The (11-20) surface of RhCoNiAl3 (space group P3m1) (6.1 Å film) was studied in hybrid DFT (HSE06) (remark: doubtful: it includes the strain energy of another functional's geometry), where its surface formation energy equals 1.95 J/m².